DFT results

DFT (r2SCAN) gives neutral Sn on the Al site (4-fold site) in SnAl₅Sr₂Ba₃ [P6̄m2, hexagonal] (supercell size: 33 atoms) a mean outward shift of the defect site's first shell of neighbours of 0.098 Å and a largest shift of a host atom of 0.155 Å.

r²SCAN+D3(BJ) gives a free-standing 2D crystal of PdSe₆I₂ [P1̄, triclinic] (thickness of 2 layers) a cleavage energy of 0.37 J/m2.

DFT (r2SCAN) gives a (100)-oriented slab of AlZn₂Mg₂ (ca. 13 Å thick, in the ordered crystal's own setting, outermost Mg sites occupied by Ca) a work function of 2.77 eV.

DFT (PBEsol) predicts that S at the Ru position in B20 ruthenium monosilicide (1 out of 16) has a theoretical gap between filled and empty levels of 0.000 eV.

DFT (r2SCAN) predicts that neutral Hf on the Cu site in ZnCuHfMg [F4̄3m, cubic] (supercell size: 32 atoms) has a density of states within about 0.4 eV of the Fermi level of 0.412 states/eV per atom.

HISS+SOC predicts that a (010)-oriented slab of GaNi₂P (with a thickness of about 8 Å, orientation given in the ordered crystal's own axes) has a work function of 4.88 eV.

DFT (PBEsol) predicts that the (001) surface of TeSe [P212121] (5.6 Å film) has an electron affinity of 3.61 eV.

DFT (PBEsol) gives I at the S position (site 1 of 2) in Sn₄AsSeS₂ [P2/m, monoclinic] (1 out of 8) a density of states within about 0.4 eV of the Fermi level of 0.339 states/eV per atom.

HISS predicts that GaMnInF₆ [P312, trigonal] has a mean electron mass of 0.53 m_e.

DFT (PBEsol) predicts that Ga at the Si position (site 2 of 4) in WSi₄C₅ [P3m1, trigonal] (1 out of 16) has a substitution energy of 2.14 eV.

r²SCAN+SOC predicts that the (112̄0) surface of VZrHf₂N₄ [R3m, rhombohedral] (7.9 Å thin film) has a theoretical band gap of 0.00 eV.

optPBE-vdW gives Pd₂CaP₂ [P2/m, monoclinic] a density of states within about 0.4 eV of the Fermi level of 0.384 states/eV per atom.

DFT (r2SCAN) predicts that Cu₃Ag₃RuCo [P2/m, monoclinic] (remark: doubtful) has an energy of mixing from Co2Ag3Cu3 and Ru2Ag3Cu3 in the R-3m structure of -9.694 meV/atom.

DFT (LDA) predicts that the (001) surface of Ti₃Sc [Pmmn, orthorhombic] (10.4 Å thin film) has a work function of 3.45 eV.

PET-OMat-S (machine-learned potential) gives the (100) surface of SrInAlTe4 [P4/nbm] (8.2 Å film) a surface energy of 0.14 J/m2.

DFT (PBEsol) predicts that the (010) surface of TlLi₂Cl₃ [Immm, orthorhombic] (7.7 Å thin film) has an electron affinity of 2.94 eV.

hybrid DFT (HSE06) gives the (110) surface of V3Ru [Fm-3m] (6.3 Å film) a theoretical band gap of 0.00 eV.

DFT (r2SCAN) predicts that the (100) surface of Ni₃CoFe [I4mm, tetragonal] (3.7 Å thin film) has a theoretical band gap of 0.00 eV.

HISS gives Se at the Cl position in cesium sodium yttrium chloride [Fm3̄m, cubic] (1 out of 24) a net spin moment of the cell of 1 μB and a largest spin moment on one atom of 0.720 μB.

hybrid DFT (HSE06) gives the (001) surface of SrV2O6 [C2/c] (5.6 Å film) a theoretical band gap of 4.30 eV.

OFR2 predicts that SrLaIr2Ga2 [P-3m1] (remark: doubtful: it includes the strain energy of another functional's geometry) has an energy of formation of -0.68 eV/atom.

DFT (r2SCAN) predicts that the (100) surface of NiCuSrF₆ [C2, monoclinic] (5.4 Å thin film) has an electron affinity of 5.32 eV.

hybrid DFT (HSE06) gives a neutral P-on-Bi antisite in La2Sc2Bi2P [I4/mmm] (35-atom cell, from the pure elements) (remark: doubtful: it includes the strain energy of another functional's geometry) a defect formation energy of 0.22 eV.

BLYP predicts that the (010) surface of TiMo [Pmmn] (4.4 Å film) (remark: doubtful: it includes the strain energy of another functional's geometry) has a surface energy of 1.90 J/m2.

PET-OMat-S (machine-learned potential) predicts that the (110) surface of AlZnY₄ [P4/mmm, tetragonal] (9.9 Å thin film) has a surface energy of 0.87 J/m2.

r²SCAN+SOC gives CuZr₆Sb₂ [P6̄2m, hexagonal] a density of states within about 0.4 eV of the Fermi level of 0.759 states/eV per atom.

MACE-MPA-0 (machine-learned potential) predicts that Cu₇Au₆ [R3̄m, rhombohedral] has an energy of formation of 0.00 eV/atom.

hybrid DFT (HSE06) gives the (110) surface of Pb2Sn2SSe3 [P4mm] (11.9 Å film) a theoretical smallest direct gap of 1.120 eV.

DFT (r2SCAN) predicts that Zn₂Ag₃Mg₃ [Immm, orthorhombic] has a lattice constant a of 3.329 Å, a lattice constant b of 4.511 Å, a lattice constant c of 18.22 Å, a density of 6.399 g/cm³, a mean distance to the nearest neighbour of 2.743 Å and a shortest distance between two atoms of 2.681 Å.

hybrid DFT (HSE06) predicts that the (010) surface of Sc₇Ge₂Te₂ [Imm2, orthorhombic] (13.7 Å thin film) (remark: doubtful: it includes the strain energy of another functional's geometry) has a surface energy of 1.45 J/m2.

OFR2 predicts that a neutral vacancy on the Pd sublattice (site 3 of 3) in ordered LaPd₂As₁.₅P₀.₅ [P4̄m2, tetragonal] (supercell size: 40 atoms) has a density of states within about 0.4 eV of the Fermi level of 0.432 states/eV per atom.

r²SCAN+SOC predicts that Cu at the Ag position (next to 3 Ga and 6 Sc) in GaAgSc [P31m, trigonal] (1 out of 9) has a density of states within about 0.4 eV of the Fermi level of 0.422 states/eV per atom.